r²SCAN gives AgV4S8 (C2/m) a states at the Fermi level per eV per atom of its element (Ag 4d) of 0.14, a states at the Fermi level per eV per atom of its element (V 3d) of 0.22 and a states at the Fermi level per eV per atom of its element (S 3p) of 0.10.

r²SCAN gives CuAgAu3 (C2/m) a states at the Fermi level per eV per atom of its element (Cu 3d) of 0.10, a states at the Fermi level per eV per atom of its element (Ag 4d) of 0.045 and a states at the Fermi level per eV per atom of its element (Au 5d) of 0.087.

r²SCAN gives Mg7Zn (I4/mmm) a states at the Fermi level per eV per atom of its element (Zn 3d) of 0.005.

r²SCAN predicts that NbVPd2 (P4/mmm) has a states at the Fermi level per eV per atom of its element (Nb 4d) of 1.16, a states at the Fermi level per eV per atom of its element (V 3d) of 1.85 and a states at the Fermi level per eV per atom of its element (Pd 4d) of 0.37.